Computed values

According to TASK, a single oxygen vacancy with 2 extra H near the amorphous SiO2/amorphous InGaZnO4 heterointerface (model 2) (within non-crystalline InGaZnO4, 2.3 Å from interface no. 1) (remark: one site in one model; the glass itself may hold the carrier; the passivant doesn't stay bonded at the defect; the defect moves or rebonds away from this site; an unsure charge correction; its depth differs with its charge; the same calculation in HSE06 missed its lab check) has an ε(+4/0) − E_VBM, a-InGaZnO4 of 2.25 eV.
According to TASK, V_O near the a-Al2O3/a-InGaZnO4 interface (d = 1.2 Å from interface 1 into a-Al2O3, first shell 2 Al / 1 Ga) (remark: one site in one model; a metastable level in HSE06; includes a wider rearrangement of the stack; not converged with the cell's size; the same calculation in HSE06 missed its lab check) has an ε(+1/0) − E_VBM, a-InGaZnO4 of 1.67 eV.